Calculated properties

formula & symmetry & theory & bulk modulus [GPa] \\
\hline
Mg$_{2}$CdPt$_{3}$Zn$_{2}$ & Immm, orthorhombic & SevenNet-0 (machine-learned potential) & 114 \\